First-principles data

r2SCAN+rVV10 predicts that C11H17F3N2O2 (P-1) has a cell volume per atom of 8.8 Å³/atom.